crystal, symmetry, case, method, result
Cu6Ni, #148, -, DFT-r2SCAN, ΔEf 0.01 eV atom⁻¹
HfSe6TaZr, #156, +0.5% biaxial strain in the (0001) plane, r²SCAN+D3(BJ), "near-Fermi-level density of states (DOS, window half-width ≈ 0.2 eV) 0.308 states/eV per atom; strain energy per atom 0.543 meV atom⁻¹; average in-plane stress (σxx + σyy)/2 (tensile > 0) 0.739 GPa"